With PBEsol, we obtain for the (100) facet of Ni$_3$MoTi$_4$ [Cmcm] a γ$_{surf}$ of 2.2 J/m^2. With r²SCAN, we obtain for the (132) facet of V$_{11}$MnN$_6$ [Cm] a γ$_{surf}$ of 2.2 J/m^2. Calculations on the (001) surface of NaSr3Ti2V2N8 [P4mm] with r²SCAN yield a γ$_{surf}$ of 0.6 J/m^2. Calculations on the (11-20) surface of Ge6As2Te9 [R3m] with r2SCAN+rVV10 yield a γ$_{surf}$ of 0.4 J/m^2.